harmonic transition-state theory on optB88-vdW//rev-vdW-DF2 run on the reaction CH3CH* → CH3C* + H* on Ru/Si-terminated CsCl-type RuSi(110) (remark: the same calculation in rev-vdW-DF2 missed its lab check on barriers) finished: log10 of the forward rate constant in s⁻¹ (200 °C) = 11.7, log10 of the forward rate constant in s⁻¹ (300 °C) = 12.0, log10 of the forward rate constant in s⁻¹ (400 °C) = 12.2, log10 of the backward rate constant in s⁻¹ (300 °C, per site at unit coverages) = 9.4
harmonic transition-state theory on RPBE//rev-vdW-DF2 run on the reaction CH3I* → CH3* + I* on Si-terminated C54-TiSi2(111) finished: log10 of the forward rate constant in s⁻¹ (200 °C) = 5.3, log10 of the forward rate constant in s⁻¹ (300 °C) = 6.6, log10 of the forward rate constant in s⁻¹ (400 °C) = 7.5, log10 of the backward rate constant in s⁻¹ (300 °C, per site at unit coverages) = -2.6, log10 of the reaction probability per collision from the gas (300 °C) = -9.8
harmonic transition-state theory on r2SCAN+rVV10//rev-vdW-DF2 run on *CH3CHCHC → *CH3CCHC + *H on the Ni/Si-terminated NiSi(111) facet (remark: the same calculation in rev-vdW-DF2 missed its lab check on barriers) finished: log10 of the forward rate constant in s⁻¹ (200 °C) = 6.3, log10 of the forward rate constant in s⁻¹ (300 °C) = 7.5, log10 of the forward rate constant in s⁻¹ (400 °C) = 8.4, log10 of the backward rate constant in s⁻¹ (300 °C, per site at unit coverages) = 1.8
harmonic transition-state theory on rev-vdW-DF2 run on reaction Mo(C6H6)(CO)3* + O* → Mo(cyclo[CCHCHCHCHCH])(CO)3* + OH* on Mo(110) (remark: this method missed its lab check on barriers) finished: log10 of the forward rate constant in s⁻¹ (200 °C, per site at unit coverages) = -9.6, log10 of the forward rate constant in s⁻¹ (300 °C, per site at unit coverages) = -5.4, log10 of the forward rate constant in s⁻¹ (400 °C, per site at unit coverages) = -2.4, log10 of the backward rate constant in s⁻¹ (300 °C, per site at unit coverages) = 0.5
harmonic transition-state theory on rev-vdW-DF2 run on reaction Rh(C2H4)2(Cp)* → Rh(C2H4)(Cp)* + C2H4* on Rh(111) precovered with 5.1 H per nm², 1.57 nm² surface supercell (remark: this method missed its lab check on clean surfaces' barriers; a lower path, on which other bonds change too, may exist; only an estimate, as no saddle converged; may be too fast, as any rise to the separated fragments isn't counted) finished: log10 of the forward rate constant in s⁻¹ (200 °C) = 3.3, log10 of the forward rate constant in s⁻¹ (300 °C) = 5.4, log10 of the forward rate constant in s⁻¹ (400 °C) = 7.0
harmonic transition-state theory on RPBE//rev-vdW-DF2 run on CHCNCH* dissociation into CHNC* and CH* on Ru(10-11) finished: log10 of the forward rate constant in s⁻¹ (200 °C) = 6.4, log10 of the forward rate constant in s⁻¹ (300 °C) = 7.6, log10 of the forward rate constant in s⁻¹ (400 °C) = 8.5, log10 of the backward rate constant in s⁻¹ (300 °C, per site at unit coverages) = 0.0
harmonic transition-state theory on RPBE//rev-vdW-DF2 run on SiH2Cl(ads) → SiHCl(ads) + H(ads) on Si-terminated IrSi(011) (axes b < a < c) finished: log10 of the forward rate constant in s⁻¹ (200 °C) = 11.3, log10 of the forward rate constant in s⁻¹ (300 °C) = 11.7, log10 of the forward rate constant in s⁻¹ (400 °C) = 11.9, log10 of the backward rate constant in s⁻¹ (300 °C, per site at unit coverages) = 9.1
harmonic transition-state theory on r2SCAN+rVV10//rev-vdW-DF2 run on splitting of chemisorbed CH3CHC into adsorbed CH2CHC and a hydrogen adatom on Al-terminated θ-CuAl2(001) (remark: the same calculation in rev-vdW-DF2 missed its lab check on barriers) finished: log10 of the forward rate constant in s⁻¹ (200 °C) = 1.4, log10 of the forward rate constant in s⁻¹ (300 °C) = 3.4, log10 of the forward rate constant in s⁻¹ (400 °C) = 4.7, log10 of the backward rate constant in s⁻¹ (300 °C, per site at unit coverages) = 5.6
harmonic transition-state theory on rev-vdW-DF2 run on Al(C2H5)3Cl(ads) → Al(C2H5)2Cl(ads) + C2H5(ads) on mixed-terminated (Al/Ni) NiAl(110) (remark: this method missed its lab check on barriers) finished: log10 of the forward rate constant in s⁻¹ (200 °C) = 8.8, log10 of the forward rate constant in s⁻¹ (300 °C) = 9.6, log10 of the forward rate constant in s⁻¹ (400 °C) = 10.1, log10 of the backward rate constant in s⁻¹ (300 °C, per site at unit coverages) = 4.6
harmonic transition-state theory on r2SCAN+rVV10//rev-vdW-DF2 run on reaction OH* → H* + O* on Si-terminated tetragonal MoSi2(112) precovered with 14.5 O per nm², 1.24 nm² surface supercell (remark: the same calculation in rev-vdW-DF2 missed its lab check on clean surfaces' barriers; the surface itself rearranges; the layer rearranges into a lower form than its reference; the layer has a lower arrangement that the search missed; counts from the reactant's rearranged layer; the top may be too high, as its layer is in a higher form than the reactant's; may include a further rebuilding of the surface) finished: log10 of the forward rate constant in s⁻¹ (200 °C) = 2.2, log10 of the forward rate constant in s⁻¹ (300 °C) = 4.0, log10 of the forward rate constant in s⁻¹ (400 °C) = 5.2
harmonic transition-state theory on RPBE//rev-vdW-DF2 run on the reaction MoO2(NH)Br* + H* → MoO2(NH)* + HBr* on Mo/N-terminated β-Mo2N(001) (remark: the program warned about an electronic state; only an estimate, as no saddle converged) finished: log10 of the forward rate constant in s⁻¹ (200 °C, per site at unit coverages) = -14.7, log10 of the forward rate constant in s⁻¹ (300 °C, per site at unit coverages) = -9.5, log10 of the forward rate constant in s⁻¹ (400 °C, per site at unit coverages) = -5.9
harmonic transition-state theory on r2SCAN+rVV10//rev-vdW-DF2 run on the reaction Al(N(CH3)2)2(Me-amd)* → Al(N(CH3)2)2* + Me-amd* on Al/Rh-terminated RhAl(110), Me-amd: N,N'-dimethylacetamidinate (remark: the same calculation in rev-vdW-DF2 missed its lab check on barriers; the barrier may be far too high, as the path may not begin at the reactant's lowest pose) finished: log10 of the forward rate constant in s⁻¹ (200 °C) = 9.3, log10 of the forward rate constant in s⁻¹ (300 °C) = 10.1, log10 of the forward rate constant in s⁻¹ (400 °C) = 10.7, log10 of the backward rate constant in s⁻¹ (300 °C, per site at unit coverages) = 8.2, log10 of the reaction probability per collision from the gas (300 °C) = 0.0